Computed values

The Ca<sub>Hf</sub>–V<sub>O</sub> pair in monoclinic HfO<sub>2</sub> (O site type: 3 × Hf at mean 2.08 Å, spin polarization 1 μB at q = +1 and 0 μB at q = 0) was studied in HISS (remark: one charge is never the lowest (negative U); such values missed their lab check), where its vertical emission energy if radiative (electron capture at charge +1) equals 3.93 eV.